{"formula": "dreyerite (bismuth vanadium tetraoxide)", "case": "Y atom occupying a Bi lattice site, 1 out of 6", "xc": "BLYP", "remark": "doubtful: it includes the strain energy of another functional's geometry", "ΔE_sub [eV]": -6.71}
{"formula": "Cd7 S2 Se3 Te2", "sg": "Cm", "case": "As atom occupying a Te lattice site (site 2 of 2), 1 out of 6", "xc": "DFT-r2SCAN", "ΔE_sub [eV]": 1.33}
{"formula": "Pd5 Pt3", "sg": "R-3m", "case": "Ni atom occupying a Pd lattice site (site 3 of 3), 1 out of 20", "xc": "DFT-HSE06", "remark": "doubtful: it includes the strain energy of another functional's geometry", "ΔE_sub [eV]": -2.62}
{"formula": "Al1 Au3 Ca2 Ga4", "sg": "C222", "case": "Sn atom occupying a Ga lattice site (site 2 of 3), 1 out of 12", "xc": "PET-OMAD-S (machine-learned potential)", "ΔE_sub [eV]": 0.25}
{"formula": "fluorite-type AuIn2", "case": "Mn atom occupying an Au lattice site, 1 out of 8", "xc": "DFT-r2SCAN", "remark": "doubtful: a missing or small moment may come from starting with too little spin, or none", "ΔE_sub [eV]": 2.54}
{"formula": "L12 TiAl3", "sg": "Pm-3m", "case": "Ta substituting for Ti, 1 in 8", "xc": "WC", "remark": "doubtful: it includes the strain energy of another functional's geometry", "ΔE_sub [eV]": 0.87}
{"formula": "Ba2Pt4Ga3Sb", "sg": "C222", "case": "Ag substituting for Pt (site 1 of 3), 1 in 12", "xc": "PET-OMAD-S (machine-learned potential)", "ΔE_sub [eV]": 0.92}
{"formula": "B2 CoGa", "sg": "Pm-3m", "case": "Ge substituting for Co, 1 in 16", "xc": "DFT-PBEsol", "ΔE_sub [eV]": 2.60}
{"formula": "thallium pentaphosphide", "sg": "Pmc2_1", "case": "Se atom occupying a P lattice site (site 4 of 8), 1 out of 20", "xc": "DFT-r2SCAN", "ΔE_sub [eV]": 0.25}
{"formula": "Co2 Ge4 La3", "sg": "C2/m", "case": "As atom occupying a Ge lattice site (3-fold site), 1 out of 12", "xc": "DFT-r2SCAN", "ΔE_sub [eV]": -0.82}
{"formula": "Ag2 O4 Si1 Zn1", "sg": "Pc", "case": "Be atom occupying a Zn lattice site, 1 out of 4", "xc": "DFT-r2SCAN", "ΔE_sub [eV]": -2.45}
{"formula": "Ag2 Ge1 Mn1 S4", "sg": "I-4", "case": "As atom occupying a S lattice site, 1 out of 16", "xc": "PET-OMat-S (machine-learned potential)", "ΔE_sub [eV]": 1.26}
{"formula": "As1 Ga1 In2 Sb2", "sg": "I-4m2", "case": "Zn atom occupying an In lattice site, 1 out of 10", "xc": "r2SCAN+SOC", "remark": "doubtful: it includes the strain energy of another functional's geometry", "ΔE_sub [eV]": 0.50}
{"formula": "As1 Ca2 Cs2 P1", "sg": "P4mm", "case": "Ag atom occupying a Ca lattice site, 1 out of 8", "xc": "DFT-r2SCAN", "ΔE_sub [eV]": 2.96}
{"formula": "Al1 Ga4 In1 P6", "sg": "Pmm2", "case": "Si atom occupying a Ga lattice site (site 2 of 4), 1 out of 8", "xc": "SevenNet-l3i5 (machine-learned potential)", "ΔE_sub [eV]": 0.55}
{"formula": "Ga1 Rh2 V1", "sg": "P4/mmm", "case": "Cu atom occupying a Rh lattice site, 1 out of 16", "xc": "DFT-PBEsol", "ΔE_sub [eV]": 1.12}
{"formula": "HP2-silicon(IV) sulfide", "case": "Fe atom occupying a Si lattice site (site 2 of 3), 1 out of 12", "xc": "MACE-MPA-0+D3(BJ) (machine-learned potential)", "ΔE_sub [eV]": 1.87}
{"formula": "Sn3GeSi6", "sg": "Cm", "case": "Pb substituting for Sn (site 1 of 3), 1 in 9", "xc": "DFT-r2SCAN", "ΔE_sub [eV]": 0.54}
{"formula": "Ca2 Ga4 Si1 Zn3", "sg": "C222", "case": "Hg atom occupying a Ga lattice site (site 2 of 3), 1 out of 12", "xc": "r2SCAN+SOC", "remark": "doubtful: it includes the strain energy of another functional's geometry", "ΔE_sub [eV]": 0.26}
{"formula": "Al3 As8 Ga4 In1", "sg": "Pm", "case": "Hg atom occupying an Al lattice site (site 1 of 3), 1 out of 6", "xc": "DFT-r2SCAN", "ΔE_sub [eV]": 2.14}
{"formula": "Al2 Au1 Zr1", "sg": "P4/mmm", "case": "Li atom occupying an Au lattice site, 1 out of 8", "xc": "r2SCAN+SOC", "remark": "doubtful: it includes the strain energy of another functional's geometry", "ΔE_sub [eV]": 1.12}
{"formula": "hexagonal zirconium(II) oxide", "sg": "P-62m", "case": "Zn atom occupying a Zr lattice site (6-fold site), 1 out of 18", "xc": "DFT-PBEsol", "ΔE_sub [eV]": 3.80}
{"formula": "AlB2-type yttrium diboride", "case": "Sr atom occupying an Y lattice site, 1 out of 8", "xc": "DFT-PBEsol", "ΔE_sub [eV]": 3.12}
{"formula": "RbNa2Au3Bi2", "sg": "R-3m", "case": "Cs substituting for Rb, 1 in 4", "xc": "DFT-PBEsol", "remark": "doubtful", "ΔE_sub [eV]": -0.02}
{"formula": "LaIrNi2", "sg": "R3m", "case": "Ag substituting for Ir, 1 in 8", "xc": "DFT-HSE06", "ΔE_sub [eV]": 1.30}
{"formula": "Ca1 Ni3 Si2", "sg": "P6/mmm", "case": "Zn atom occupying a Si lattice site, 1 out of 12", "xc": "DFT-PBEsol", "ΔE_sub [eV]": 0.98}
{"formula": "K3 Mo2 Na1 O8", "sg": "P-3m1", "case": "S atom occupying an O lattice site (3-fold site), 1 out of 24", "xc": "MS-PBEl", "remark": "doubtful: it includes the strain energy of another functional's geometry", "ΔE_sub [eV]": 2.10}
{"formula": "Al6 Ge5", "sg": "R-3c", "case": "Si atom occupying an Al lattice site, 1 out of 24", "xc": "DFT (LDA)", "remark": "doubtful: it includes the strain energy of another functional's geometry", "ΔE_sub [eV]": 1.01}
{"formula": "pyrochlore Tl2Pt2O7", "case": "Ga atom occupying a Tl lattice site, 1 out of 8", "xc": "MACE-MPA-0 (machine-learned potential)", "ΔE_sub [eV]": -1.90}
{"formula": "Nb5S4", "sg": "I4/m", "case": "P substituting for S, 1 in 12", "xc": "r2SCAN+SOC", "remark": "doubtful: it includes the strain energy of another functional's geometry", "ΔE_sub [eV]": 0.16}
{"formula": "rock salt scandium(III) nitride", "case": "Rh atom occupying a Sc lattice site, 1 out of 27", "xc": "rev-vdW-DF2", "remark": "doubtful: it includes the strain energy of another functional's geometry", "ΔE_sub [eV]": 4.71}
{"formula": "SrMg6Al2", "sg": "P4/mmm", "case": "Ca substituting for Sr, 1 in 4", "xc": "MACE-MPA-0 (machine-learned potential)", "ΔE_sub [eV]": 0.16}